Simulation summary

According to PBE0-D3(BJ)//ωB97X-D3(BJ), the dissociative attachment process e + HNO → O + NH⁻ in the gas phase (remark: not checked against measurements) has a thermochemical threshold energy at 0 K of 4.69 eV.
According to scalar-relativistic CCSD(T), a two-atom system of uncharged H and As in free space (pair energy minus the sum of the isolated-atom energies, lowest state found) (remark: not checked against measurements) has an interaction energy (0.25 Å apart) of 430.4 eV, an interaction energy (0.3 Å apart) of 280.6 eV, an interaction energy (0.35 Å apart) of 192.6 eV, an interaction energy (0.4 Å apart) of 138.1 eV, an interaction energy (0.45 Å apart) of 102.4 eV and an interaction energy (0.5 Å apart) of 77.59 eV.
At the scalar-relativistic r²SCAN level, a two-atom system of uncharged Si and Ir in free space (lowest state identified, negative values mean the iridium end is negative) shows a dipole moment (0.25 Å apart) of -2.48 D, a dipole moment (0.3 Å apart) of -4.00 D, a dipole moment (0.35 Å apart) of -3.68 D, a dipole moment (0.4 Å apart) of -2.03 D, a dipole moment (0.45 Å apart) of -1.27 D and a dipole moment (0.5 Å apart) of -0.86 D.
According to ωB97M-V//r²SCAN+rVV10, the reaction Ti(tfac)* + Htfac(g) → Ti(tfac)2* + H* (on O) (tfac = trifluoroacetylacetonate) at a top Ti atom (originally bonded to 5 O) on bare (110) surface of rutile TiO₂ (simulation cell with a 1.15 nm² cross-section parallel to the surface) (remark: not checked against measurements; a state may be metastable; sensitive to the slab's thickness) has a reaction energy of the ligand's uptake of -0.70 eV.
According to harmonic transition-state theory on rev-vdW-DF2, the reaction Ni(Me-amd)* → Ni* + Me-amd* on Ni/Si-terminated NiSi(111) (Me-amd: N,N'-dimethylacetamidinate) (remark: this method missed its lab check on barriers) has a log10 of the forward rate constant in s⁻¹ (200 °C) of 5.7, a log10 of the forward rate constant in s⁻¹ (300 °C) of 6.8, a log10 of the forward rate constant in s⁻¹ (400 °C) of 7.6 and a log10 of the backward rate constant in s⁻¹ (300 °C, per site at unit coverages) of 7.0.
According to DD-RSH-CAM, a magnesium dopant on a boron site in h-BN (space group #194) has a distance from the Mg atom to its nearest neighbour, N (charge +1) of 1.96 Å, a displacement of the Mg atom from the lattice site (charge +1) of 1.27 Å, a distance from the Mg atom to its nearest neighbour, N (charge 0) of 1.89 Å, a displacement of the Mg atom from the lattice site (charge 0) of 1.14 Å, a distance from the Mg atom to its nearest neighbour, N (charge -1) of 1.86 Å and a displacement of the Mg atom from the lattice site (charge -1) of 1.02 Å.
According to GGA-PBEsol, the band of the O-H stretch of OH bonded to two Al (the higher in wavenumber of 2 such; 2 modes per cell) at the reacting site before the step O-H* + MoOCl4 → O-MoOCl3* + HCl on hydroxylated alpha-Al₂O₃ (0001) carrying 15.3 × 10¹⁴ bridging OH/cm² (cell covering 1.4 square nanometres) has a mean length of the stretching bonds of 0.968 Å.
According to B3LYP-D4/C-PCM, the second intermediate in the cleavage of the Ge–Si bond of the SiGe cluster model Ge(SiH₃)(OH)₂-SiH₃ by HF₂⁻ in aqueous solution (no further explicit waters, etchant at 1 mol/L, associative path; at this point: with the bond broken and a new group on the center) has a Ge-Si distance (bond to the leaving group) of 4.054 Å, a Ge-F distance (new bond) of 1.798 Å and an angle between the new bond and the bond to the leaving group of 107 degrees.
According to r²SCAN+rVV10, hexafluoroacetylacetone (enol) adsorbed on fluorinated monoclinic HfO2(001), with 7.6 bridging F per nm² (0.95 intact molecules per nm²) (remark: one of several forms of this termination; the surface is metastable, as it has a lower form; at best metastable, as a reacted form is lower in r2SCAN+rVV10) has a shortest bond from adsorbate F to surface Hf of 2.41 Å, a shortest bond from adsorbate O to surface Hf of 2.06 Å, a shortest bond from adsorbate C to surface O of 1.45 Å, a largest change in C-C bond length on adsorption of 0.129 Å, a largest change in C-O bond length on adsorption of 0.083 Å and a largest change in C-F bond length on adsorption of 0.079 Å.
At the ωB97M-V//ωB97X-D3(BJ) level, the reaction NiHF(g) + e⁻ → NiF⁺(g) + H⁻(g) + e⁻ (remark: not checked against measurements) shows a thermochemical threshold energy at 0 K of 11.22 eV.
According to rev-vdW-DF2//r²SCAN+rVV10, the reaction AsH3(g) → AsH2* + H* (dissociative adsorption; AsH2 goes to the Ge atom and H to the Sn atom) at neighbouring atoms of two dimers in one row (bare Ge and bare Sn) on 2×1-reconstructed clean Ge(001) (cell cross-section 2.56 nm² parallel to the surface) (remark: not checked against measurements) has a reaction energy (from the separated reactants to the product) of -0.82 eV.
At the r2SCAN meta-GGA level, a Ga atom (bonded to 5 O; to 6 O without the defect; 2.26 Å from the defect) at an O vacancy holding two H (charge +2; as one H on metal and a hydroxyl; the missing O was bonded to 2 In, 1 Ga and 1 Zn; nearest metals In at 2.0 Å, Zn at 2.1 Å, Ga at 2.3 Å, In at 2.8 Å and Zn at 3.2 Å) in a-InGaZnO₄ (remark: such values missed their lab check; a learned potential made the glass) shows a quadrupole coupling C_Q of ⁷¹Ga of 19.0 MHz and a field-gradient asymmetry η of 0.13.
At the GGA-PBEsol level, diffusion of the P_As-V_As complex in CuAu-I ordered In₀.₅Ga₀.₅As (space group #115) (an ordered alloy, path: the lowest for long-range travel within one plane, charge +1) (remark: a rival form or path lies close; not checked against measurements) shows a lowest principal value of the saddle's elastic dipole less the ground state's orientation average (positive if it expands the crystal) of -0.8 eV, a middle principal value of the saddle's elastic dipole less the ground state's orientation average (positive if it expands the crystal) of 0.3 eV and a highest principal value of the saddle's elastic dipole less the ground state's orientation average (positive if it expands the crystal) of 12.5 eV.
According to harmonic transition-state theory on r²SCAN+rVV10//rev-vdW-DF2, the elementary step IrF₆* + B* → IrF₅* + BF* on Ir(111) (remark: the same calculation in rev-vdW-DF2 missed its lab check on barriers; the saddle is only one stage's, and another may be higher; DFT didn't follow the whole path) has a log10 of the forward rate constant in s⁻¹ (200 °C, per site at unit coverages) of 6.6, a log10 of the forward rate constant in s⁻¹ (300 °C, per site at unit coverages) of 7.6, a log10 of the forward rate constant in s⁻¹ (400 °C, per site at unit coverages) of 8.3 and a log10 of the backward rate constant in s⁻¹ (300 °C, per site at unit coverages) of -18.2.
At the transition-state theory on rev-vdW-DF2//r²SCAN+rVV10 level, the reaction [C5H14NSi]* + Hf(OtBu)4 → OtBu* + [C5H14NSi]Hf(OtBu)3* (Hf(OtBu)4 = tetrakis(tert-butoxo)hafnium) at a full inhibitor layer of (dimethylamino)trimethylsilane (bound by SiMe3(NMe2) → SiC5H14N* + ½ H2; 1.9 per nm²), less one molecule per cell, on bare Ru(0001) (1.57 nm² cell, gas at 10 Pa) (remark: not checked against measurements; from a constrained structure, not a true saddle; with estimated vibrations) shows a log10 of the rate constant of the reaction from the adsorbed state in s⁻¹ (250 °C) of -14.7.
According to r²SCAN+rVV10, wurtzite GaN with Sc on 41.7% of the cation sites ((0001) film at -2% biaxial strain, one quasi-random Ga28Sc20N48 cell, uniform polarization reversal through the layered hexagonal structure) (remark: this method missed its lab check; real films switch at far lower fields) has an intrinsic coercive field from the path's steepest slope (forward) of 29.0 MV/cm and an intrinsic coercive field from the path's steepest slope (backward) of 28.7 MV/cm.
At the GGA-PBEsol level, a ruthenium dopant on a silicon site in 3C-SiC (space group #216) (charge state q = 0) (remark: from a small supercell, whose images affect the defect strongly) shows an on-site force constant of Ru (in any direction) of 19.1 eV/Å².
According to r2SCAN meta-GGA, a Ga atom (neighbours O at 1.86, 1.88, 1.92, 1.95 and 2.07 Å; nearest metal Zn at 2.79 Å; 4.07 Å from the defect) at an O vacancy (charge +1; the missing O was bonded to 2 Ga and 1 Zn; nearest metals Ga at 1.6 Å, Ga at 1.8 Å, Zn at 2.5 Å, Ga at 3.4 Å and Zn at 3.5 Å) in amorphous In-Ga-Zn oxide (In:Ga:Zn = 1:3:6) (remark: not checked against measurements; a learned potential made the glass; this method's Ga and In couplings were 30 to 70% too small in two measured radicals; the isotropic part lacks core polarization; this form is never the stable one in HSE06) has an isotropic ⁶⁹Ga hyperfine coupling of -18.9 MHz, a principal ⁶⁹Ga hyperfine value (smallest in size) of -18.5 MHz, a principal ⁶⁹Ga hyperfine value (middle in size) of -19.0 MHz and a principal ⁶⁹Ga hyperfine value (largest in size) of -19.3 MHz.
At the GGA-PBEsol level, 60° dislocations with b = 1/2⟨110⟩ in Pt (space group #225) (b = 1/2⟨110⟩, line direction ⟨110⟩, slip plane (111), periodic dislocation dipole, core separation 22 Å) (remark: not checked against measurements; includes a splitting whose width the cell sets) shows a core energy (core radius b) of 0.155 eV/Å.
According to r²SCAN+rVV10, lanthanum and germanium co-doped monoclinic Hf₀.₅Zr₀.₅O₂ (P21/c) on 6.25% and 3.12% of cation sites respectively, with 1.56% of O sites vacant for charge compensation (fully relaxed, single Zr₁₅Hf₁₄La₂GeO₆₃ SQS) has an effective coordination number of Ge of 5.8, a mean bond length of Ge of 1.934 Å, an effective coordination number of O of 3.3 and a mean bond length of O of 2.129 Å.
According to PBEsol on rescaled r²SCAN geometries, a freestanding 0.78 nm (001) film of MoSi₂ (space group #139) (6 atomic planes, both surfaces ending in Si 1.29 Å above the adjacent Mo plane as cut, ordered O overlayer adsorbed on the upper surface at a coverage of 9.7 atoms nm⁻²) (remark: partly reconstructed from the ideal cut) has a density of states at the Fermi level (per atom of the conductor) of 0.357 states/(eV atom).
According to RPBE ΔSCF on r²SCAN+rVV10 geometries, a Mo atom (in ClMoO; bonded to O and Cl, and to 3 Mo of the surface) of reacted MoOCl4 (split into ClMoO (on Mo) and 3 × Cl (on Mo)) on adsorbate-free Mo(110) (areal coverage of 0.89 per square nanometer) (remark: not checked against measurements; other products may be lower; less sure for a transition metal in a compound) has a core-level Mo 3d5/2 binding-energy shift (relative to Mo bonded to O and 4 Cl in gaseous MoOCl4, after adding the adsorbate-free surface's work function) of -7.62 eV.
According to r²SCAN+rVV10, the band of the C-H stretch of CH3 bonded to N (the lower in wavenumber of 2 such; 2 modes per cell) at the reacting site after the step Ge-H* + SiMe3(NMe2) → Ge-NMe2* + SiHMe3 on hydrogen-terminated germanium (100)-(2×1) with one hydrogen atom at each end of every dimer (cell covering 1.3 square nanometres) (remark: the product may have lower forms) has a harmonic wavenumber (intensity-weighted mean) of 2908 cm-1, an anharmonic wavenumber (Morse estimate) of 2777 cm-1 and a harmonic wavenumber with D in place of H of 2098 cm-1.
According to ωB97M(2)//PBE0-D3(BJ), the gas-phase reaction AsMe2(OH) → AsMe2 + OH (remark: not checked against measurements) has a bond dissociation enthalpy at 298 K of 359.6 kJ/mol.
At the B3LYP-D4/C-PCM level, the fourth intermediate in the aqueous cleavage of the Si-N bond of Si(NH2)3-N(SiH3)2 (a cluster model of silicon nitride) by HF with H3O⁺ (3 further explicit waters, etchant at 1 mol/L, its parts already together, associative path; at this point: adduct) shows a Si-N distance (bond to the leaving group) of 1.809 Å.
At the r²SCAN + harmonic transition-state theory level, diffusion of interstitial oxygen in Ti₂AlC (space group #194) (fastest direction, in the (001) plane, at 1 bar O₂, assuming a dilute solution and no compound formation) (remark: not checked against measurements; one saddle of the network is mostly a move of host atoms, with an assumed prefactor; reaching this path from the most stable site may cost more; beyond the dilute limit, so only a formal value) shows a log10 of the permeability in atoms/(m s) (100 °C) of 52.7, a log10 of the permeability in atoms/(m s) (400 °C) of 37.2 and a log10 of the permeability in atoms/(m s) (800 °C) of 30.1.
At the r2SCAN meta-GGA level, a pair made of interstitial hydrogen and a calcium monovacancy in CaF₂ (space group #225) (charge -1, atom: Ca with 8 F at 2.25 to 2.41 Å, 3.8 Å from the defect) shows a Bader charge of Ca (ground state) of 1.69 e and a change in the Bader charge of Ca (from the perfect crystal) of 0.00 e.
At the r2SCAN meta-GGA level, an additional Ru atom in BPSG containing three B and two P atoms for every 14 Si atoms (charge state +1, averaged over cells) (remark: the glass is a bond-switching model) shows a Bader charge of Ru (at the start of migration) of 0.81 e, a net spin moment (at the start of migration) of 3 μB, a distance from Ru to its nearest atom (at the start of migration) of 2.20 Å and a strain energy of the glass (at the start of migration) of 0.33 eV.
According to r²SCAN + dilute-defect thermodynamics, Al on La's site in Al2La (space group Fd-3m) (remark: not checked against measurements) has an effective (Arrhenius) formation energy at 300 °C (stoichiometric crystal) of 1.73 eV, an effective (Arrhenius) formation energy at 300 °C (0.2 at.% excess Al) of 0.00 eV and an effective (Arrhenius) formation energy at 300 °C (0.2 at.% excess La) of 3.82 eV.
According to PBEsol on r²SCAN+rVV10 geometries, a Pca2_1 Hf₀.₅Zr₀.₅O₂ (010) slab in vacuum (5 cation layers) ([001] polar axis, Hf and Zr on alternating atomic planes, pristine surfaces) (remark: not checked against measurements) has a surface energy (mean of both faces) of 1.9 J/m2, an energy relative to the bulk monoclinic (P21/c) phase of 692.5 meV per cation, an energy of the crystal that it was cut from relative to the bulk monoclinic (P21/c) phase of 55.2 meV per cation and a magnitude of the difference between its faces' vacuum levels of 0.32 eV.
At the PBE0-D3(BJ)//ωB97X-D3(BJ) level, the gas-phase ion-pair formation e⁻ + MoCl4(OtBu) → MoCl3(OtBu)⁺ + Cl⁻ + e⁻ (remark: not checked against measurements) shows a thermochemical threshold energy at 0 K of 6.62 eV.
According to ωB97M-V/SMD//B3LYP-D4, the aqueous cleavage of the Ge-H bond of Ge(GeH3)3-H (a cluster model of germanium) by OH⁻ (3 further explicit waters, etchant at 1 mol/L, direct path with no adduct) (remark: this method missed its lab check; no saddle was found, so a constrained structure stands in for it) has a Gibbs energy of the first transition state relative to the separated reactants (Ge-O forms and Ge-H breaks, 25 °C) of 128.1 kJ/mol.